Calculated properties

Q: What does transition-state theory on optB88-vdW//r²SCAN+rVV10 give for the reaction O-[C8H11O2Si]* + Ru(EtCp)2 → O-Ru(EtCp)* + [C8H11O2Si]EtCp (Ru(EtCp)2 = bis(ethylcyclopentadienyl)ruthenium) at a full inhibitor layer of trimethoxy(phenyl)silane (bound by SiPh(OMe)3 + H* → SiC8H11O2* + CH4O; 2.1 per nm²), less one molecule per cell, on a-SiO₂ with a surface OH coverage of 4.1 per nm² (cell footprint 1.45 nm², gas pressure set to 10 Pa) (remark: not checked against measurements; a higher saddle may lie on the way; from a constrained structure, not a true saddle; one patch of a glass that a learned potential made; the reference layer relaxed to a lower form; the slab has a lower form; with estimated vibrations)?
A: The log10 of the net rate per site in s⁻¹ at 150 °C, for this reaction in the absence of competing ones is -41.4, the log10 of the net rate per site in s⁻¹ at 250 °C, for this reaction in the absence of competing ones is -33.6 and the log10 of the net rate per site in s⁻¹ at 350 °C, for this reaction in the absence of competing ones is -28.5.

Task: estimate the transition-state theory on optB88-vdW//r²SCAN+rVV10 result for the reaction Ru(tmm)(CO)3 → Ru(tmm)(CO)2* + CO (Ru(tmm)(CO)3 = tricarbonyl(trimethylenemethane)ruthenium) at a full inhibitor layer of trichloro(propyl)silane (bound by Si(nPr)Cl3 + H* → SiC3H7Cl2* + HCl; 2.6 per nm²), less one molecule per cell, on NH₂/NH-terminated amorphous Si₃N₄ (4.3 NH₂/nm², 4.3 NH/nm²) (cell footprint 1.16 nm², gas pressure set to 10 Pa) (remark: not checked against measurements; an unconfirmed saddle; its edge-sharing tetrahedra may be unusually reactive; one patch of a glass that a learned potential made; the slab has a lower form; with estimated vibrations).
Answer: log10 of the net rate per site in s⁻¹ at 150 °C, for this reaction in the absence of competing ones -16.0, log10 of the net rate per site in s⁻¹ at 250 °C, for this reaction in the absence of competing ones -13.0 and log10 of the net rate per site in s⁻¹ at 350 °C, for this reaction in the absence of competing ones -10.9

Task: estimate the transition-state theory on r²SCAN+rVV10 result for the reaction HfI4 → HfI3* + I* on clean (0001) facet of Ru (cell footprint 1.01 nm², gas pressure set to 10 Pa) (remark: this method missed its lab check on sticking probabilities; other bonds change too; the product can fall back, so it assumes a further step that takes 1 s).
Answer: log10 of the net rate per site in s⁻¹ at 150 °C, for this reaction in the absence of competing ones 0.6, log10 of the net rate per site in s⁻¹ at 250 °C, for this reaction in the absence of competing ones 0.4, log10 of the net rate per site in s⁻¹ at 350 °C, for this reaction in the absence of competing ones 0.3 and log10 of the net rate per site in s⁻¹ at 450 °C, for this reaction in the absence of competing ones 0.2